monoclinic HfO2 in P21/c, vanadium (V, which isn't a vacancy) on Hf's site, charge -2, spin 3/2, about C1 symmetry, nucleus: O with 3 Hf at 2.09 to 2.19 Å and 1 V at 2.20 Å, 2.2 Å from the atom with the most spin
functional: HSE06 hybrid DFT
p-orbital spin population in the atom's PAW sphere: 0.001 electrons

wurtzite AlN in P6_3mc, gold substituting for aluminum (Au_Al), charge +1, spin 3/2, about C3v symmetry, nucleus: N with 3 Al at 1.89 to 1.91 Å and 1 Au at 2.11 Å, 2.11 Å from the atom with the most spin, mean of 3 alike
functional: HSE06 hybrid DFT
p-orbital spin population in the atom's PAW sphere: 0.312 electrons